Simulation summary

SrIrZn2 intermetallic (P63/mmc), Zn-site Li (Li(Zn)), 1 out of 16 | r²SCAN | substitution energy E_sub: 0.46 eV
Nb2VAu2 intermetallic (I4/mmm) | PET-OMAD-S (machine-learned potential) (remark: without LO-TO splitting) | highest Γ-point phonon frequency: 282 1/cm
Y3PbC (yttrium lead carbide) (Pm-3m), Pb-site Ge (Ge(Pb)), 1 out of 8 | r²SCAN | lattice constant a: 4.898 Å | average distance from the dopant site to its 12 nearest neighbors: 3.414 Å | volume change per atom: -0.769 %
Ti2VO6 (titanium vanadium oxide) (P42/mnm) | HSE06 | theoretical energy of the lowest unoccupied state relative to the highest occupied state: 2.231 eV | maximum site-projected spin moment: 0.844 Bohr magnetons
Sr4PbS5 (strontium lead sulfide) (I4/mmm), (100)-oriented surface, 8.4 Å thick layer | GAM | E_vac − E_VBM: 4.32 eV
Bi2SbGaTe6 (Pm), nanosheet, 2 layers thick | rVV10 (remark: doubtful: the gap is so narrow that the bands may be crossed or inverted) | theoretical Eg (direct): 0.222 eV
Ti3Ru2Cu intermetallic (P4/mmm), neutral Ti antisite on the Cu site (Ti(Cu)), 24-site supercell, all Δμ = 0 relative to the elemental phases | PBEsol | formation energy: 0.59 eV
Co3Zn2Ge2 (cobalt zinc germanide) (R-3m) | MACE-MPA-0 (machine-learned potential) | C44: 62.11 GPa | ν_VRH: 0.323 | isotropic aggregate VP: 5.489 km s⁻¹ | S-wave velocity of the polycrystalline material: 2.808 km s⁻¹ | elastic-constant Debye temperature TD: 397.1 K
WC-type ruthenium monoboride, Ru-site Bi (Bi(Ru)), 1 out of 18 | HSE06 | substitution energy E_sub: 6.97 eV
Cu3TaS3Te (R3m), Cu-site Mn (Mn(Cu)), 1 out of 12 | PBEsol+DMFT | largest persistent d-electron local moment in the paramagnet: 3.914 Bohr magnetons | instantaneous d-shell moment (maximum over sites): 3.997 Bohr magnetons
Ag2InGaSe2Te2 (C2), Se-site Sb (Sb(Se)), 1 out of 8 | mBEEF (remark: doubtful: it includes the strain energy of another functional's geometry) | substitution energy E_sub: 1.37 eV
LaRhCuZn intermetallic (R3m) | r²SCAN | lattice constant a: 4.300 Å | cell length c: 14.66 Å